Crystal & Space group & Case & Theory & Remark & Isotropic hyperfine coupling constant of ¹⁷⁷Hf [MHz] & ¹⁷⁷Hf anisotropic hyperfine parameter b (A∥ = a + 2b) [MHz] \\
\hline
monoclinic hafnia & P2$_{1}$/c, monoclinic & W incorporated on the Hf sublattice paired with Y incorporated on the Hf sublattice, charge 0, spin 1/2, about C1 symmetry, nucleus: Hf with 7 O at 2.04 to 2.33 Å, 3.42 Å from the atom with the most spin & PBEsol on HSE06 geometries & hardly checked against measurements for such a metal; the isotropic part lacks core polarization & 7.06 & 0.94 \\
HZO (HfZrO$_{4}$) & Pc, monoclinic & Y incorporated on the Zr sublattice paired with Y incorporated on the Zr sublattice, polar orthorhombic phase, Hf and Zr in alternate (001) planes, charge -1, spin 1/2, about C1 symmetry, nucleus: Hf with 7 O at 2.05 to 2.21 Å, 2.17 Å from the atom with the most spin & DD-PBE0 on HSE06 geometries & this charge is never the stable one; the isotropic part lacks core polarization & -18.9 & 0.62 \\